Computed values

CaAu₄Ge₂ (space group C2/m, no. 12) / r2SCAN meta-GGA / Au NQCC (absolute value): 298 MHz / highest nuclear quadrupole resonance frequency of gold: 150 MHz
HfIrPt (space group Cmcm, no. 63) / r2SCAN meta-GGA / Ir NQCC (absolute value): 400 MHz / highest nuclear quadrupole resonance frequency of iridium: 228 MHz / Vzz(Pt): -33.5 ×10²¹ V/m² / EFG asymmetry parameter η at the Pt site: 0.64
Y3Rh2AuZn3 (space group P-62m) / r2SCAN meta-GGA / Au NQCC (absolute value): 172 MHz / highest nuclear quadrupole resonance frequency of gold: 86.2 MHz
Cu₄Au₄In (space group I4/m, no. 87) / r2SCAN meta-GGA / Au NQCC (absolute value): 63.7 MHz / highest nuclear quadrupole resonance frequency of gold: 34.5 MHz
TaIrSi (space group Pnma, no. 62) / r2SCAN meta-GGA / Ir NQCC (absolute value): 95.3 MHz / highest nuclear quadrupole resonance frequency of iridium: 54.6 MHz
BaAuAs₂ (space group Cmcm, no. 63) / r2SCAN+rVV10 / Au NQCC (absolute value): 50.1 MHz / highest nuclear quadrupole resonance frequency of gold: 25.2 MHz
ScAu2Sb (space group P4/mmm) / r2SCAN meta-GGA / Au NQCC (absolute value): 86.4 MHz / highest nuclear quadrupole resonance frequency of gold: 45.6 MHz
La₈CoNi₂Rh (space group P2/m, no. 10) / r2SCAN meta-GGA / Ni NQCC (absolute value): 31.4 MHz / highest nuclear quadrupole resonance frequency of nickel: 16.7 MHz / Vzz(Rh): 10.9 ×10²¹ V/m² / EFG asymmetry parameter η at the Rh site: 0.80
Ca₂Au₆Ge (space group P3̄m1, no. 164) / r2SCAN meta-GGA / Au NQCC (absolute value): 145 MHz / highest nuclear quadrupole resonance frequency of gold: 73.2 MHz / Vzz(Ge): 0.39 ×10²¹ V/m² / Ge NQCC (absolute value): 1.87 MHz / highest nuclear quadrupole resonance frequency of germanium: 0.312 MHz
Sc₂CoIr₅B₂ (space group P4/mbm, no. 127) / r2SCAN meta-GGA / Co NQCC (absolute value): 94.7 MHz / highest nuclear quadrupole resonance frequency of cobalt: 20.3 MHz / EFG asymmetry parameter η at the B site: 0.10
Sr₃Ca₂Au (space group Immm, no. 71) / r2SCAN meta-GGA / Au NQCC (absolute value): 68.2 MHz / highest nuclear quadrupole resonance frequency of gold: 35.3 MHz
RbAu₂F₇ (space group C2/c, no. 15) / r2SCAN meta-GGA / Au NQCC (absolute value): 321 MHz / highest nuclear quadrupole resonance frequency of gold: 173 MHz
Rb4IrO4 (space group I4/m) / r2SCAN meta-GGA / Ir NQCC (absolute value): 1048 MHz / highest nuclear quadrupole resonance frequency of iridium: 524 MHz
NiAu₂Sn₄ (space group R3̄m, no. 166) / r2SCAN meta-GGA / Au NQCC (absolute value): 107 MHz / highest nuclear quadrupole resonance frequency of gold: 53.4 MHz
BaSr₃Ir (space group P2₁, no. 4) / r2SCAN+rVV10 / Ir NQCC (absolute value): 171 MHz / highest nuclear quadrupole resonance frequency of iridium: 91.8 MHz
Ca₂Au₂In₃ (space group C2/m, no. 12) / r2SCAN meta-GGA / Au NQCC (absolute value): 91.1 MHz / highest nuclear quadrupole resonance frequency of gold: 52.4 MHz
La₆RuAu₂O (space group P2₁/c, no. 14) / r2SCAN meta-GGA / Au NQCC (absolute value): 205 MHz / highest nuclear quadrupole resonance frequency of gold: 112 MHz
ScIr2Ga (space group P4/mmm) / r2SCAN meta-GGA / Ir NQCC (absolute value): 288 MHz / highest nuclear quadrupole resonance frequency of iridium: 144 MHz
ZrTiNb (space group I212121) / r2SCAN meta-GGA / Ti NQCC (absolute value): 15.4 MHz / highest nuclear quadrupole resonance frequency of titanium: 3.06 MHz / Vzz(Nb): 14.6 ×10²¹ V/m² / EFG asymmetry parameter η at the Nb site: 0.46 / Nb NQCC (absolute value): 113 MHz / highest nuclear quadrupole resonance frequency of niobium: 18.5 MHz
NaAuBr₄·2H₂O (space group Pnma, no. 62) / r2SCAN+rVV10 / Au NQCC (absolute value): 27.4 MHz / highest nuclear quadrupole resonance frequency of gold: 14.0 MHz
Mg₂VAu₈ (space group C2/m, no. 12) / r2SCAN meta-GGA / V NQCC (absolute value): 1.77 MHz / highest nuclear quadrupole resonance frequency of vanadium: 0.366 MHz
NiPd6Au2 (space group C2/m) / r2SCAN meta-GGA / Au NQCC (absolute value): 19.9 MHz / highest nuclear quadrupole resonance frequency of gold: 10.5 MHz
LaIrSi (space group P213) / r2SCAN meta-GGA / Ir NQCC (absolute value): 737 MHz / highest nuclear quadrupole resonance frequency of iridium: 369 MHz
Gd₃Ni₂Hg₂ (space group Cmmm, no. 65) / r2SCAN meta-GGA / Hg NQCC (absolute value): 116 MHz / highest nuclear quadrupole resonance frequency of mercury: 58.7 MHz
La₂Au₂Sn (space group Immm, no. 71) / r2SCAN meta-GGA / Au NQCC (absolute value): 293 MHz / highest nuclear quadrupole resonance frequency of gold: 147 MHz
La₂Ir₂In₃ (space group C2/m, no. 12) / r2SCAN meta-GGA / Ir NQCC (absolute value): 380 MHz / highest nuclear quadrupole resonance frequency of iridium: 190 MHz
Ba₂PdAuAl₆ (space group R3̄m, no. 166) / r2SCAN meta-GGA / Pd NQCC (absolute value): 20.6 MHz / highest nuclear quadrupole resonance frequency of palladium: 6.18 MHz / Vzz(Au): -1.94 ×10²¹ V/m² / EFG asymmetry parameter η at the Au site: 0.00 / Au NQCC (absolute value): 25.7 MHz / highest nuclear quadrupole resonance frequency of gold: 12.8 MHz